Calculated properties

r²SCAN predicts that MgBe(SeO4)2 [P-4] has an incompressibility of 22 GPa. r²SCAN gives beta-silver aluminum oxide an incompressibility of 122 GPa. r²SCAN gives Nb3CrSb8 [Pm] an incompressibility of 85 GPa. r²SCAN predicts that CoNiSi4 [R-3m] has an incompressibility of 188 GPa.